Simulation summary

## wurtzite GaN (P63mc), S on N's site next to a vacancy of Ga, net spin 1 μB at charge -1 and 0 μB at charge -2
r2SCAN meta-GGA results
remark: such values missed their lab check
emission width at 0 K (hole capture at charge -2): 0.29 eV

## alpha-Al2O3 (R-3c), Re on Al's site, net spin 2 μB at charge +2 and 3 μB at charge +1
HISS results
remark: such values missed their lab check
emission width at 0 K (electron capture at charge +2): 0.81 eV
emission width at 0 K (hole capture at charge +1): 0.72 eV

## monoclinic ZrO2 (P21/c), Au_Zr, total magnetization (μB): 1 for q = -2, 0 for q = -3, metastable minimum for q = -2
DD-r2SCAN results
remark: it has rearranged away from the named sites; one vibration describes it poorly; the host also self-traps holes; such values missed their lab check
emission width at 0 K (hole capture at charge -3): 0.38 eV

## C (Fd-3m), Co_C, total spin moment of 0 μB in the +1 charge state and 1 μB in the 0 charge state
HISS results
remark: such values missed their lab check
emission width at 0 K (electron capture at charge +1): 0.26 eV
emission width at 0 K (hole capture at charge 0): 0.28 eV